{"compound": "α-cristobalite SiO2(101) with 4.9 single silanols per nm²", "system": "C atom (in a molecule with no bond to the surface; bonded to 2 H, O and C) of intact adsorbed EtOH, coverage 0.61 per nm²", "method": "HSE06 ΔSCF on r²SCAN+rVV10 geometries", "remark": "its lab check passed, but had no case like this", "C 1s core-electron binding energy (CEBE) from the adsorbate-free substrate's vacuum level on a scale anchored to one measured line [eV]": 292.64}
{"compound": "gas-phase dissociation HNEtMe⁺ → CH2NHMe⁺ + CH3", "system": "parent molecule: ethylmethylamine", "method": "ωB97M-V//ωB97X-D3(BJ)", "remark": "not checked against measurements", "fragmentation energy at 0 K [eV]": 1.20}
{"compound": "Si(100)-(2×1), with one H on each dimer atom", "system": "reaction Si-H* + MoO2Cl2 → Si-Cl* + MoHO2Cl at a full inhibitor layer of butylphosphonic acid (bound by BuPO3H2 + H* → PC4H10O3* + H2; 5.1 per nm²), less one molecule per cell,, 1.18 nm² cell", "method": "r²SCAN+rVV10", "remark": "not checked against measurements; from a constrained structure, not a true saddle", "saddle-point energy relative to the isolated reactants [eV]": 0.55, "E_TS − E_IS, with the adsorbed state as initial state (IS) [eV]": 1.50, "E_TS(inhibited) − E_TS(uninhibited), each at its best site [eV]": -0.02}
{"compound": "reaction Ru(acac)3* + O* → Ru(acac)2* + CH3C(O)2CHC(CH3)O* on Ru(0001)", "system": "acac: acetylacetonate", "method": "rev-vdW-DF2", "remark": "this method missed its lab check; an adsorbed state has a lower form, perhaps behind a barrier; the saddle is only one stage's, and another may be higher; a lower minimum lies just before the saddle; DFT didn't follow the whole path", "activation energy relative to the separately adsorbed reactants [eV]": 1.00}
{"compound": "Ni3Si", "space_group": "Pm-3m, no. 221", "system": "N_i", "method": "RPBE", "remark": "not checked against measurements", "formation energy relative to the most stable N site in the extreme Ni-rich limit, where a native defect has zero formation energy [eV]": 0.00, "formation energy relative to the most stable N site in the extreme Si-rich limit, where a native defect has zero formation energy [eV]": 0.00, "relative formation energy of N (most stable site = 0) at chemical potentials midway between the two limits [eV]": 0.00}
{"compound": "Mo", "space_group": "Im-3m, no. 229", "system": "randomly located nitrogen interstitial defects (N_i), concentration of 12.0 per 100 host sites", "method": "PBEsol", "minimum N–N nearest-neighbor distance [Å]": 2.63, "shortest N–Mo distance [Å]": 1.90, "minimum Mo–Mo nearest-neighbor distance [Å]": 2.46}
{"compound": "Si–O bond scission by HF(aq) in the SiF3-OB(OH)2 cluster model of borosilicate glass", "system": "associative pathway, 3 additional explicit waters, etchant concentration 1 mol/L", "method": "ωB97M-V/SMD//B3LYP-D4", "remark": "this method missed its lab check", "gas-phase electronic component of the free-energy barrier at 25 °C [kJ mol⁻¹]": 7.9, "solvation part of ΔG_act (continuum model, T = 25 °C) [kJ mol⁻¹]": -33.8, "zero-point energy contribution to the Gibbs free energy of activation at 25 °C [kJ mol⁻¹]": 3.8, "thermal enthalpy part of the Gibbs energy barrier at 25 °C [kJ mol⁻¹]": -0.1, "−TΔS‡ at 25 °C [kJ mol⁻¹]": 51.9}
{"compound": "Lu3SnC", "space_group": "Pm-3m", "method": "r2SCAN", "lattice parameter along the a axis [Å]": 4.726}